Simulation summary

a fit to the RPA's screening (on r2SCAN's bands) run on silver metasilicate (Ag2SiO3) (space group P2_12_12_1) finished: range-separation parameter = 1.39 Å⁻¹
a fit to the RPA's screening (on r2SCAN's bands) run on dioxomolybdenum(VI) nitrate (MoO2(NO3)2) (space group P2_1/c) finished: range-separation parameter = 1.32 Å⁻¹
a fit to the RPA's screening (on r2SCAN's bands) run on CdAl4As4S (space group R3m) finished: range-separation parameter = 1.18 Å⁻¹
a fit to the RPA's screening (on r2SCAN's bands) run on CuMg2GaSe4 (space group I-42m) finished: range-separation parameter = 1.18 Å⁻¹
a fit to the RPA's screening (on r2SCAN's bands) run on Y2MgS4 (space group Pnma) finished: range-separation parameter = 1.23 Å⁻¹
a fit to the RPA's screening (on r2SCAN's bands) run on RuMo2Se4 (space group P-1) finished: range-separation parameter = 1.31 Å⁻¹
a fit to the RPA's screening (on r2SCAN's bands) run on CaMg2Bi2 (space group P-3m1) finished: range-separation parameter = 1.10 Å⁻¹
a fit to the RPA's screening (on r2SCAN's bands) run on MgF2 (space group Pbca) finished: range-separation parameter = 1.50 Å⁻¹
a fit to the RPA's screening (on r2SCAN's bands) run on TiS3 (space group P21/m) finished: range-separation parameter = 1.34 Å⁻¹
a fit to the RPA's screening (on r2SCAN's bands) run on magnesium orthovanadate (Mg3V2O8) (space group Cmce) finished: range-separation parameter = 1.41 Å⁻¹
a fit to the RPA's screening (on r2SCAN's bands) run on CdZn2S3 (space group Cc) finished: range-separation parameter = 1.27 Å⁻¹
a fit to the RPA's screening (on r2SCAN's bands) run on Sb2F7 (space group P2_1/m) finished: range-separation parameter = 1.32 Å⁻¹
a fit to the RPA's screening (on r2SCAN's bands) run on M'-lutetium orthotantalate finished: range-separation parameter = 1.48 Å⁻¹
a fit to the RPA's screening (on r2SCAN's bands) run on Al16C8TeS7 (space group I-4) finished: range-separation parameter = 1.28 Å⁻¹
a fit to the RPA's screening (on r2SCAN's bands) run on Mg4CdTe5 (space group P3m1) finished: range-separation parameter = 1.09 Å⁻¹
a fit to the RPA's screening (on r2SCAN's bands) run on MgHgZn2S4 (space group I-4) finished: range-separation parameter = 1.24 Å⁻¹
a fit to the RPA's screening (on r2SCAN's bands) run on ScSbS3 (space group Pnma) finished: range-separation parameter = 1.26 Å⁻¹
a fit to the RPA's screening (on r2SCAN's bands) run on BaZnB2O5 (space group C2) finished: range-separation parameter = 1.41 Å⁻¹
a fit to the RPA's screening (on r2SCAN's bands) run on InGeTe3 (space group P-31m) finished: range-separation parameter = 1.14 Å⁻¹
a fit to the RPA's screening (on r2SCAN's bands) run on Al2Ge2O7 (space group C2/c) finished: range-separation parameter = 1.41 Å⁻¹
a fit to the RPA's screening (on r2SCAN's bands) run on Mg2HgTe3 (space group Cc) finished: range-separation parameter = 1.10 Å⁻¹
a fit to the RPA's screening (on r2SCAN's bands) run on cesium metazirconate (Cs2ZrO3) (space group Cmcm) finished: range-separation parameter = 1.31 Å⁻¹
a fit to the RPA's screening (on r2SCAN's bands) run on CsBiO2 (space group C2/c) finished: range-separation parameter = 1.23 Å⁻¹
a fit to the RPA's screening (on r2SCAN's bands) run on ZnInAsSe (space group R3m) finished: range-separation parameter = 1.18 Å⁻¹
a fit to the RPA's screening (on r2SCAN's bands) run on Li2BaSnS4 (space group I-42m) finished: range-separation parameter = 1.21 Å⁻¹
a fit to the RPA's screening (on r2SCAN's bands) run on 4H-carborundum finished: range-separation parameter = 1.43 Å⁻¹
a fit to the RPA's screening (on r2SCAN's bands) run on HgZn4TeSe4 (space group Imm2) finished: range-separation parameter = 1.19 Å⁻¹
a fit to the RPA's screening (on r2SCAN's bands) run on Rh3InSnSe2 (space group R-3m) finished: range-separation parameter = 1.38 Å⁻¹
a fit to the RPA's screening (on r2SCAN's bands) run on LuGaO3 (space group P6_3cm) finished: range-separation parameter = 1.46 Å⁻¹
a fit to the RPA's screening (on r2SCAN's bands) run on monazite-type LaAsO4 (space group P21/c) finished: range-separation parameter = 1.41 Å⁻¹
a fit to the RPA's screening (on r2SCAN's bands) run on In7Te10 (space group R32) finished: range-separation parameter = 1.12 Å⁻¹
a fit to the RPA's screening (on r2SCAN's bands) run on Nb2Pd3Se8 (space group Pbam) finished: range-separation parameter = 1.26 Å⁻¹